Computed values

Mg7Ga (space group P-6m2) by HSE06 (remark: doubtful: it includes the strain energy of another functional's geometry) -> formation energy -0.02 eV per atom
TlNbO3 (space group P4mm) by HSE06 -> formation energy -2.20 eV per atom
B19 AuCd (space group Pmma) by RPA@r2SCAN (remark: doubtful: it includes the strain energy of another functional's geometry) -> formation energy -0.22 eV per atom; vs experimental value: AuCd (phase not stated): formation enthalpy -9.28 kcal/mol (298.15 K)
TiGaSi (space group Cmcm) by LDA -> formation energy -0.59 eV per atom